DFT results

| formula | symmetry | system | method | remark | result |
|---|---|---|---|---|---|
| monoclinic HfO2 | P21/c | interstitial F next to interstitial H, net spin 1 μB at charge +1 and 0 μB at charge 0 | r2SCAN | the host also self-traps holes; from an extrapolated curve; such barriers missed their lab check, and real ones can be far lower | height of the crossing point above the initial-state minimum in the configuration coordinate diagram, hole capture at q = 0 0.16 eV; nonradiative hole capture barrier in the Marcus approximation, charge state 0 before capture 0.19 eV |
| wurtzite gallium(III) nitride | P6_3mc, #186 | complex formed by a nitrogen vacancy and silicon incorporated on the gallium sublattice, net magnetization 1 μB (q = +3), 0 μB (q = +2), metastable geometry for q = +2 | HISS | one charge is never the lowest (negative U); the pair isn't bound at some charges; from an extrapolated curve; such barriers missed their lab check, and real ones can be far lower | ΔEb for electron capture, q = +3 (classical, from potential energy curves along the configuration coordinate) 1.21 eV |
| 4H-silicon carbide | - | osmium incorporated on the silicon sublattice, Si_h site, net magnetic moment 0 μB when the charge is 0 and 1 μB when it is -1 | HSE06 | such barriers missed their lab check, and real ones can be far lower | ΔEb for electron capture, q = 0 (classical, from potential energy curves along the configuration coordinate) 0.01 eV; electron capture barrier from Marcus theory (initial charge state 0) 0.01 eV |
| β-silicon nitride | - | gold incorporated on the silicon sublattice, total spin moment of 1 μB in the -2 charge state and 0 μB in the -3 charge state | r2SCAN | from an extrapolated curve; such barriers missed their lab check, and real ones can be far lower | height of the crossing point above the initial-state minimum in the configuration coordinate diagram, hole capture at q = -3 1.85 eV |
| low quartz (silicon dioxide) | - | sulfur incorporated on the oxygen sublattice, total spin moment of 0 μB in the +2 charge state and 1 μB in the +1 charge state | r2SCAN | it has rearranged away from the named sites; the same atoms are lower as another defect; one vibration describes it poorly; one charge would lose its carrier to a band; such barriers missed their lab check, and real ones can be far lower | height of the crossing point above the initial-state minimum in the configuration coordinate diagram, hole capture at q = +1 1.33 eV |
| diamond cubic silicon | Fd-3m, #227 | nitrogen-vacancy complex, total spin moment of 0 μB in the +1 charge state and 1 μB in the 0 charge state | HSE06 | from an extrapolated curve; such barriers missed their lab check, and real ones can be far lower | height of the crossing point above the initial-state minimum in the configuration coordinate diagram, hole capture at q = 0 0.01 eV |
| IGZO | P2/m, #10 | oxygen–gallium divacancy, cation-ordered structure, O site coordinated by 2 Ga + 2 Zn, average distance 1.99 Å, total magnetic moment 1 μB for q = +2 and 2 μB for q = +1, metastable configuration for q = +2 | HSE06 | may be a broken-symmetry spin state; one charge is never the lowest (negative U); such barriers missed their lab check, and real ones can be far lower | ΔEb for electron capture, q = +2 (classical, from potential energy curves along the configuration coordinate) 1.41 eV; height of the crossing point above the initial-state minimum in the configuration coordinate diagram, hole capture at q = +1 0.11 eV |